Simulation summary

* a-InGaZnO4, initially bare, with O swapped for 2 F at 7.7 nm⁻², recoil ejection of In from the surface, kick along the outward normal to In, 2 In-O and 4 In-F bonds to the surface, 1.78 Å below the highest atom, 1.16 nm² cell at 0 K, one trajectory at 8.822 eV recoil: r2SCAN molecular dynamics (remark: may be off, as the trajectory didn't conserve energy well; a learned potential made the glass) PE gain (t = 226.31 fs) 7.17 eV, PE gain (t = 271.31 fs) 6.27 eV